| compound | space group | functional | effective mass of electrons [m_e] |
|---|---|---|---|
| Ca3 N6 Sn1 Zr2 | C2/m | DFT-r2SCAN | 0.46 |
| beta-FeMoO4 | - | r2SCAN+U | 5.30 |
| Cl6 K1 Y1 Zn1 | P-31c | r2SCAN+rVV10 | 1.70 |
| Cs2 Mn1 O12 P4 | P2_1/c | r2SCAN+U | 0.50 |
| Ag6 Br8 Mg1 | Fm-3m | r2SCAN+rVV10 | 0.24 |
| I3 P1 | P6_3 | r2SCAN+rVV10 | 1.30 |
| Ag1 Br6 Pu1 Rb1 | P-31c | r2SCAN+rVV10 | 23.00 |
| Ba2BiCmO6 | P21/c | DFT-r2SCAN | 0.39 |
| Cs2Au2PaTe4 | C2/m | r2SCAN+rVV10 | 8.00 |
| Au1 Bi1 S2 | R-3m | r2SCAN+rVV10 | 0.28 |
| Bi2 Se5 Sn2 | P-3m1 | r2SCAN+rVV10 | 0.22 |
| Cs1 Li1 Pm2 S4 | Cmcm | r2SCAN+rVV10 | 0.58 |
| Ca1 O5 Sn1 V1 | C2/c | r2SCAN+U | 5.10 |
| SnGe2TeSe2 | Cmc21 | r2SCAN+rVV10 | 0.40 |
| Cl4 K1 Li1 Sr1 | P2_1/m | r2SCAN+rVV10 | 0.47 |
| RaBiO2Br | Cmcm | r2SCAN+rVV10 | 0.70 |
| Cs4 Ni3 O6 | P-1 | r2SCAN+U | 23.00 |
| Ca3C3Se | P-6m2 | DFT-r2SCAN | 1.30 |
| Mn1 O4 V1 | Pc | r2SCAN+U | 1.70 |
| C16H6CoN10 | P2_1/c | r2SCAN+rVV10 | 23.00 |
| Ba4 S1 Se3 | Pmmm | r2SCAN+rVV10 | 0.43 |
| Gd5O4(SeO3)2Br3 | C2/m | DFT-r2SCAN | 6.40 |
| Mg1 O20 Ti11 | Pm | r2SCAN+U | 21.00 |
| Ba2 Se5 Sn1 Zn1 | Cmc2_1 | r2SCAN+rVV10 | 0.25 |